Task: estimate the r²SCAN result for Y2CoIn8 (P4/mmm) (on the lattice of Sc2CoIn8).
Answer: mean nearest-neighbour distance 2.927 angstrom and avg. NN distance at the Y site (12 neighbors) 3.172 angstrom

Q: What does r²SCAN give for CuCl (copper(I) chloride) (F-43m) (on the lattice of CuBr)?
A: The mean nearest-neighbour distance is 2.449 angstrom and the avg. NN distance at the Cl site (4 neighbors) is 2.449 angstrom.

Task: estimate the GGA-PBEsol result for Fe5Pt4Ni (Pmmm) (+3.6% biaxial strain in the (001) plane, other dimensions held).
Answer: mean nearest-neighbour distance 2.601 angstrom, shortest bond length from Ni to its first coordination sphere 2.542 angstrom and first-shell Ni bond distance (max.) 2.759 angstrom

Task: estimate the r²SCAN result for V3WTi2C6 (C2/m) (on the lattice of Nb3WTi2C6).
Answer: mean nearest-neighbour distance 2.177 angstrom and avg. NN distance at the V site (6 neighbors) 2.188 angstrom

Task: estimate the r²SCAN result for Cs2KInF6 (Fm-3m) (on the lattice of Cs2KNiF6).
Answer: mean nearest-neighbour distance 2.308 angstrom and avg. NN distance at the In site (6 neighbors) 2.052 angstrom

Task: estimate the r²SCAN result for Ag5Cu3 (Amm2) (+1.6% uniaxial strain along [010], other dimensions held).
Answer: mean nearest-neighbour distance 2.635 angstrom, shortest bond length from Ag to its first coordination sphere 2.656 angstrom and first-shell Ag bond distance (max.) 3.146 angstrom

Q: What does r²SCAN give for Hf4Pd (Fmmm) (on the lattice of Ta4Pd)?
A: The mean nearest-neighbour distance is 2.742 angstrom and the avg. NN distance at the Hf site (14 neighbors) is 3.037 angstrom.

Task: estimate the r²SCAN result for a sheet of Mo4Se3Te5.
Answer: mean nearest-neighbour distance 2.631 angstrom, distance between the outermost atomic planes 3.934 angstrom, lattice parameter along the a axis 3.401 angstrom, lattice constant b 12.48 angstrom and avg. NN distance at the Mo site (6 neighbors) 2.692 angstrom

Task: estimate the GGA-PBEsol result for Ca2W2N5 (C2/m) (on the lattice of Sr2W2N5).
Answer: mean nearest-neighbour distance 2.006 angstrom and avg. NN distance at the Ca site (5 neighbors) 2.626 angstrom

Task: estimate the GGA-PBEsol result for cubic spinel Ge2SiN4 (-2.25% biaxial strain in the (001) plane, other dimensions held).
Answer: mean nearest-neighbour distance 1.821 angstrom, shortest bond length from N to its first coordination sphere 1.769 angstrom and first-shell N bond distance (max.) 1.981 angstrom

Q: What does r2SCAN+D3(BJ) give for HfPt2S2Se4 (P-3m1) (on the lattice of TiPt2S2Se4)?
A: The mean nearest-neighbour distance is 2.503 angstrom and the avg. NN distance at the Hf site (6 neighbors) is 2.535 angstrom.

Task: estimate the r²SCAN result for LaHfSbO6 (P312) (+1% biaxial strain in the (11-20) plane, other dimensions held).
Answer: mean nearest-neighbour distance 2.063 angstrom, shortest bond length from Sb to its first coordination sphere 1.998 angstrom and first-shell Sb bond distance (max.) 2.002 angstrom

Q: What does GGA-PBEsol give for Mn4SnSb3 (P-6m2) (spins up-up-down)?
A: The mean nearest-neighbour distance is 2.666 angstrom.

Q: What does r²SCAN give for TiTaCo3Ag (R3m) (on the lattice of TiTaCo3Cu)?
A: The mean nearest-neighbour distance is 2.457 angstrom and the avg. NN distance at the Ag site (6 neighbors) is 2.336 angstrom.

Task: estimate the r²SCAN result for AuAl8 (I4/mmm) (+1.5% biaxial strain in the (100) plane, other dimensions held).
Answer: mean nearest-neighbour distance 2.826 angstrom, shortest bond length from Al to its first coordination sphere 2.821 angstrom and first-shell Al bond distance (max.) 2.879 angstrom

Q: What does GGA-PBEsol give for AgFeSnSe4 (Imma) (+2% biaxial strain in the (001) plane, other dimensions held)?
A: The mean nearest-neighbour distance is 2.490 angstrom, the shortest bond length from Ag to its first coordination sphere is 2.627 angstrom and the first-shell Ag bond distance (max.) is 2.631 angstrom.

Task: estimate the GGA-PBEsol result for U2N2Te (I4/mmm) (+5.4% shear strain between [100] and [001]).
Answer: mean nearest-neighbour distance 2.428 angstrom, shortest bond length from U to its first coordination sphere 2.223 angstrom and first-shell U bond distance (max.) 2.234 angstrom

Q: What does HSE06+D3 give for C5FeO5 (C2/c) (+2.4% biaxial strain in the (100) plane, other dimensions held)?
A: The mean nearest-neighbour distance is 1.203 angstrom, the shortest bond length from C to its first coordination sphere is 1.141 angstrom and the first-shell C bond distance (max.) is 1.147 angstrom.

Q: What does r²SCAN give for Na2CuF4 (P21/c) (+2.4% biaxial strain in the (010) plane, other dimensions held)?
A: The mean nearest-neighbour distance is 2.029 angstrom, the shortest bond length from F to its first coordination sphere is 1.905 angstrom and the first-shell F bond distance (max.) is 1.945 angstrom.

Task: estimate the r²SCAN result for V10CuAu (C2/m) (+4.5% shear strain between [010] and [100]).
Answer: mean nearest-neighbour distance 2.482 angstrom, shortest bond length from Au to its first coordination sphere 2.597 angstrom and first-shell Au bond distance (max.) 3.033 angstrom

Q: What does r²SCAN give for tetragonal yttrium dicarbide (I4/mmm) (+1.8% shear strain between [100] and [001])?
A: The mean nearest-neighbour distance is 1.677 angstrom, the shortest bond length from Y to its first coordination sphere is 2.446 angstrom and the first-shell Y bond distance (max.) is 2.689 angstrom.

Q: What does r²SCAN give for WO3 (tungsten trioxide) (R-3c) (on the lattice of TeO3)?
A: The mean nearest-neighbour distance is 1.895 angstrom and the avg. NN distance at the W site (6 neighbors) is 1.895 angstrom.

Q: What does r2SCAN+D3(BJ) give for MgSn3O4 (I4mm) (+3.6% shear strain between [110] and [001])?
A: The mean nearest-neighbour distance is 2.119 angstrom, the shortest bond length from Sn to its first coordination sphere is 2.180 angstrom and the first-shell Sn bond distance (max.) is 2.276 angstrom.

Q: What does HSE give for CaGaAsO (P63mc) (+2.25% shear strain between [0001] and [1-100])?
A: The mean nearest-neighbour distance is 2.126 angstrom, the shortest bond length from Ga to its first coordination sphere is 1.867 angstrom and the first-shell Ga bond distance (max.) is 1.867 angstrom.